Simulation summary

r2SCAN+rVV10 predicts that atomic O adsorbed on fluorinated wurtzite ZnO(10-10), with 11.9 F per nm² (coverage 0.75 per nm²) (remark: the surface is metastable, as it has a lower form; a bond of the surface opens) has a shortest bond from adsorbate O to surface Zn of 1.98 Å and a shortest O(ads)–O(surf) bond of 1.51 Å.